Computed values

1. tetragonal PtAgCu₂ in P4mm: vdW-DF2 mean density of states in a window of roughly ±0.2 eV centred on EF 0.319 states/eV per atom, Fermi-surface average of vF 8.082 10⁵ m/s
2. Zr2CSi in P63/mmc: mBEEF mean density of states in a window of roughly ±0.2 eV centred on EF 0.348 states/eV per atom
3. hexagonal NaTlTe₂ in P6̄m2: SCAN+rVV10 mean density of states in a window of roughly ±0.2 eV centred on EF 0.058 states/eV per atom
4. tetragonal TaAgAl in I4mm: HSE03 mean density of states in a window of roughly ±0.2 eV centred on EF 0.410 states/eV per atom, Fermi-surface average of vF 4.710 10⁵ m/s
5. hexagonal TiIrGe in P6̄m2, +1.5% [0001] uniaxial strain, lateral dimensions fixed: HSE06 mean density of states in a window of roughly ±0.2 eV centred on EF 0.550 states/eV per atom, Fermi-surface average of vF 5.110 10⁵ m/s, strain energy Es 3.334 meV per atom, uniaxial stress (tension positive) 4.953 GPa
6. tetragonal CrRh₄ in I4/m, uniaxially strained by +0.5% along [100]: MGGAC mean density of states in a window of roughly ±0.2 eV centred on EF 0.957 states/eV per atom, spin polarisation of the electronic states near the Fermi level 23.80 %, max. atomic spin moment ms 3.069 μ_B
7. orthorhombic ZnNiCu in Imma, in the unit cell of MgNiCu: GGA-PBEsol mean density of states in a window of roughly ±0.2 eV centred on EF 0.678 states/eV per atom, direction-averaged ωp 5.353 eV, direction-averaged resistivity scaling figure of merit (ρ0λ) 8.245 10⁻¹⁶ Ω m²
8. Ru3Ga in I4/mmm: TASK mean density of states in a window of roughly ±0.2 eV centred on EF 1.060 states/eV per atom, Fermi-surface average of vF 3.898 10⁵ m/s
9. hexagonal Ti₃Ir₂NiAl₃ in P6̄2m, +1.5% equibiaxial strain in (0001): WC mean density of states in a window of roughly ±0.2 eV centred on EF 0.424 states/eV per atom
10. hexagonal AuPd in P6̄m2: LDA mean density of states in a window of roughly ±0.2 eV centred on EF 0.631 states/eV per atom, Fermi-surface average of vF 5.241 10⁵ m/s, direction-averaged ωp 6.032 eV, ωp (basal plane) 6.419 eV, intraband plasma frequency ωp (E ∥ c) 5.169 eV, direction-averaged resistivity scaling figure of merit (ρ0λ) 8.712 10⁻¹⁶ Ω m²
11. NiGe in P6/mmm: r²SCAN+SOC mean density of states in a window of roughly ±0.2 eV centred on EF 0.606 states/eV per atom
12. rhombohedral Co₂PdSn₄ in R3̄m: r²SCAN+SOC mean density of states in a window of roughly ±0.2 eV centred on EF 0.572 states/eV per atom
13. BaPdCdGa in R3m: HSE06 mean density of states in a window of roughly ±0.2 eV centred on EF 0.482 states/eV per atom, Fermi-surface average of vF 6.122 10⁵ m/s
14. tetragonal ZnYPd₂ in P4/mmm: HSEsol mean density of states in a window of roughly ±0.2 eV centred on EF 0.234 states/eV per atom, Fermi-surface average of vF 8.748 10⁵ m/s
15. Ti5Cu in Cmmm: WC mean density of states in a window of roughly ±0.2 eV centred on EF 1.543 states/eV per atom
16. tetragonal SrMgTaPt₂ in I4̄m2: r²SCAN+SOC mean density of states in a window of roughly ±0.2 eV centred on EF 0.893 states/eV per atom
17. tetragonal LaRhAs in I4₁md: SOGGA mean density of states in a window of roughly ±0.2 eV centred on EF 0.554 states/eV per atom
18. cubic YRhCuZn in F4̄3m, in the unit cell of YRhPdZn: HSE06 mean density of states in a window of roughly ±0.2 eV centred on EF 0.459 states/eV per atom, Fermi-surface average of vF 6.605 10⁵ m/s
19. trigonal PdNiIn₃ in P3m1: r²SCAN+rVV10 mean density of states in a window of roughly ±0.2 eV centred on EF 0.293 states/eV per atom
20. trigonal Nb₂CN in P3m1: TPSS mean density of states in a window of roughly ±0.2 eV centred on EF 0.681 states/eV per atom
21. A15 V3Pt in Pm-3n, +1.5% uniaxial strain along [110]: HISS mean density of states in a window of roughly ±0.2 eV centred on EF 0.808 states/eV per atom, strain energy Es 2.497 meV per atom, uniaxial stress (tension positive) 4.135 GPa
22. monoclinic Mg₂AgZn₂Hg in C2/m, +0.75% equibiaxial strain in (001): GGA-PBEsol mean density of states in a window of roughly ±0.2 eV centred on EF 0.270 states/eV per atom, mean biaxial stress (tension positive) 1.149 GPa
23. Zr2GaN in R3m: r²SCAN mean density of states in a window of roughly ±0.2 eV centred on EF 0.377 states/eV per atom, Fermi-surface average of vF 4.761 10⁵ m/s, direction-averaged ωp 3.940 eV, ωp (basal plane) 4.346 eV, intraband plasma frequency ωp (E ∥ c) 2.966 eV, direction-averaged resistivity scaling figure of merit (ρ0λ) 16.81 10⁻¹⁶ Ω m²
24. cubic InZn in Fd3̄m: r²SCAN mean density of states in a window of roughly ±0.2 eV centred on EF 0.360 states/eV per atom
25. monoclinic BaBiAs in P2₁/m: r²SCAN (remark: doubtful) mean density of states in a window of roughly ±0.2 eV centred on EF 0.331 states/eV per atom
26. tetragonal Ta₄CoSi in I422: HSE06 mean density of states in a window of roughly ±0.2 eV centred on EF 0.713 states/eV per atom, Voigt–Reuss–Hill shear modulus 105.0 GPa, Young's modulus (Voigt–Reuss–Hill average) 274.6 GPa, stiffness matrix element C11 358.2 GPa, stiffness matrix element C12 199.2 GPa, stiffness matrix element C13 158.0 GPa
27. tetragonal TiMoCu in P4/nmm: WC mean density of states in a window of roughly ±0.2 eV centred on EF 0.535 states/eV per atom
28. La2NiZn in Amm2: rVV10 mean density of states in a window of roughly ±0.2 eV centred on EF 1.073 states/eV per atom, Fermi-surface average of vF 2.304 10⁵ m/s
29. tetragonal ordered BaGa₀.₅Al₃.₅ in P4̄m2: r²SCAN (remark: doubtful) mean density of states in a window of roughly ±0.2 eV centred on EF 0.191 states/eV per atom
30. rhombohedral ordered In₀.₇₅Ga₀.₂₅P₀.₅Sb₀.₅ in R3m, +2.4% equibiaxial strain in (0001): r²SCAN mean density of states in a window of roughly ±0.2 eV centred on EF 0.028 states/eV per atom, strain energy Es 11.79 meV per atom, mean biaxial stress (tension positive) 2.625 GPa
31. TaS in P-6m2: HSE12 mean density of states in a window of roughly ±0.2 eV centred on EF 0.442 states/eV per atom, Fermi-surface average of vF 8.792 10⁵ m/s
32. tetragonal TaGeAs in I4mm: LDA mean density of states in a window of roughly ±0.2 eV centred on EF 0.411 states/eV per atom, Fermi-surface average of vF 7.087 10⁵ m/s, Voigt–Reuss–Hill shear modulus 112.0 GPa, Young's modulus (Voigt–Reuss–Hill average) 274.1 GPa, stiffness matrix element C11 279.2 GPa, stiffness matrix element C12 132.2 GPa